compound	case	method	result
antipolar orthorhombic (Pbca) HfO2 with Al on 3.12% of the cation sites and V on 3.12% of the cation sites	stress-free, one quasi-random Hf30AlVO64 cell	r2SCAN+rVV10	average Bader charge of Al 2.60 e; average Bader charge of Hf 2.73 e; average Bader charge of V 2.33 e; average Bader charge of O -1.36 e
h-BN-like bulk Al0.67Sc0.33N (layers kept flat) with 8.33% cation-site Si and 8.33% anion-site C substitution	zero stress, one Al28Sc16Si4C4N44 special quasirandom structure (SQS)	r2SCAN+rVV10	average Bader charge of Al 2.50 e; average Bader charge of Sc 1.86 e; average Bader charge of Si 2.99 e; average Bader charge of N -2.30 e; average Bader charge of C -2.72 e
polar orthorhombic (Pca21) HfO2 with Al on 6.25% of the cation sites and Ta on 6.25% of the cation sites	clamped to the polar phase's (001) plane at +2% biaxial strain, in its own lowest orientation, one quasi-random Hf28Al2Ta2O64 cell	r2SCAN+rVV10	average Bader charge of Al 2.60 e; average Bader charge of Hf 2.73 e; average Bader charge of Ta 3.04 e; average Bader charge of O -1.37 e
layered hexagonal Al0.75Sc0.25N with Zr donors on 6.25% of the cation sublattice and compensating metal-site vacancies on 2.08% of it, flat layers imposed	epitaxially strained to the (0001) plane of the wurtzite phase at +2% biaxial strain, single Al32Sc12Zr3N48 SQS	r2SCAN+rVV10	average Bader charge of Al 2.51 e; average Bader charge of Sc 1.87 e; average Bader charge of Zr 2.30 e; average Bader charge of N -2.29 e
zinc-blende phase of AlN in which hafnium substitutes for 2.08% of the cations and carbon for 2.08% of the anions	zero stress, one Al47HfCN47 special quasirandom structure (SQS)	r2SCAN+rVV10	average Bader charge of Al 2.49 e; average Bader charge of Hf 2.17 e; average Bader charge of N -2.48 e; average Bader charge of C -2.66 e
(Mg, Zr) co-doped layered hexagonal Al0.75Sc0.25N with 8.33% Mg and 8.33% Zr on the cation sites, layers held flat	zero stress, one Al28Sc12Zr4Mg4N48 special quasirandom structure (SQS)	r2SCAN+rVV10	average Bader charge of Al 2.51 e; average Bader charge of Zr 2.31 e; average Bader charge of Sc 1.89 e; average Bader charge of Mg 1.70 e; average Bader charge of N -2.27 e
rocksalt-structured AlN with 12.5% of its cation sites taken by Zn and 12.5% by Sn	zero stress, one Al36Zn6Sn6N48 special quasirandom structure (SQS)	r2SCAN+rVV10	average Bader charge of Al 2.53 e; average Bader charge of Sn 2.27 e; average Bader charge of Zn 1.20 e; average Bader charge of N -2.33 e
Ca/Hf co-doped zinc-blende Al0.67Sc0.33N (8.33% Ca and 8.33% Hf, as fractions of cation sites)	zero stress, one Al24Sc16Hf4Ca4N48 special quasirandom structure (SQS)	r2SCAN+rVV10	average Bader charge of Al 2.48 e; average Bader charge of Sc 1.86 e; average Bader charge of Ca 1.43 e; average Bader charge of Hf 2.27 e; average Bader charge of N -2.17 e
rocksalt-structured AlN with 16.7% of its cation sites taken by Be and 16.7% by Sn	zero stress, one Al32Be8Sn8N48 special quasirandom structure (SQS)	r2SCAN+rVV10	average Bader charge of Al 2.54 e; average Bader charge of Sn 2.27 e; average Bader charge of Be 1.74 e; average Bader charge of N -2.36 e
rocksalt-structured AlN with 4.17% of its cation sites taken by Be and 4.17% by Sn	zero stress, one Al44Be2Sn2N48 special quasirandom structure (SQS)	r2SCAN+rVV10	average Bader charge of Al 2.54 e; average Bader charge of Sn 2.31 e; average Bader charge of Be 1.74 e; average Bader charge of N -2.50 e
Zn/Si co-doped zinc-blende Al0.67Sc0.33N (2.08% Zn and 2.08% Si, as fractions of cation sites)	zero stress, one Al30Sc16SiZnN48 special quasirandom structure (SQS)	r2SCAN+rVV10	average Bader charge of Al 2.48 e; average Bader charge of Sc 1.86 e; average Bader charge of Zn 1.04 e; average Bader charge of Si 3.12 e; average Bader charge of N -2.26 e
polar orthorhombic (Pca21) HfO2 with Al on 3.12% of the cation sites and H on 1.56% of the anion sites	stress-free, one quasi-random Hf31AlO63H cell	r2SCAN+rVV10	average Bader charge of Al 2.60 e; average Bader charge of Hf 2.73 e; average Bader charge of O -1.37 e; average Bader charge of H -0.61 e
(Ca, Ti) co-doped layered hexagonal Al0.67Sc0.33N with 8.33% Ca and 8.33% Ti on the cation sites, layers held flat	zero stress, one Al24Sc16Ti4Ca4N48 special quasirandom structure (SQS)	r2SCAN+rVV10	average Bader charge of Al 2.50 e; average Bader charge of Sc 1.88 e; average Bader charge of Ti 2.05 e; average Bader charge of Ca 1.40 e; average Bader charge of N -2.16 e